Simulation summary

Within r²SCAN+rVV10, the reaction O-H* + SiH3(NSi2H6) → O-SiH3* + disilazane (first ligand exchange) on hydroxylated α-cristobalite SiO$_2$(101) with 4.9 single silanols per nm² (1.63 nm² cell) is found to have a product-state bond length of the newly formed Si–O bond of 1.63 Å. The Ga$_{Zr}$–Va$_{O}$ complex in monoclinic zirconium dioxide (P2$_1$/c) (charge -1, on the O site with 3 Zr at 2.05 to 2.16 Å) was studied in r2SCAN meta-GGA, where its Bader charge of one O atom 2.9 Å from the defect center equals -1.31 e, its Bader charge of one O atom 3.0 Å from the defect center (lower value of the 2 types at that distance) equals -1.39 e, its partial charge q from Bader analysis of one O atom 3.0 Å away from the defect center, the higher in signed value of 2 types there equals -1.31 e, its average Bader charge of 2 O atoms 3.1 Å from the defect center equals -1.35 e, its Bader charge of one O atom 3.6 Å from the defect center equals -1.36 e and its Bader charge of one O atom 3.7 Å from the defect center equals -1.31 e.